{"formula": "ordered Ge₀.₇₅Sn₀.₂₅", "sg": "P-4m2, tetragonal", "xc": "r²SCAN", "remark": "doubtful", "density of states within about 0.2 eV of the Fermi level [states/eV per atom]": 0.030}
{"formula": "HfMoN₂", "sg": "P-3m1, trigonal", "xc": "GGA-PBE", "formation energy [eV per atom]": -0.80}
{"formula": "Al4Ta3C6", "sg": "R-3m", "xc": "GGA-PBE", "formation energy [eV per atom]": -0.33}
{"formula": "rhombohedral BiFeO₃", "sg": "R3c, rhombohedral", "measured": "a = 5.581, c = 13.876 Å (rhombohedral perovskite, powder, calcined at 800 C, multiphase sample, XRD Rietveld), density = 8.4 g/cm³", "xc": "GGA-PBEsol", "lattice constant a [Å]": 5.544, "lattice constant c [Å]": 13.66, "density [g/cm³]": 8.575, "mean distance to the nearest neighbour [Å]": 2.012, "shortest distance from Fe to its first shell of neighbours [Å]": 1.936, "longest distance from Fe to its first shell of neighbours [Å]": 2.108}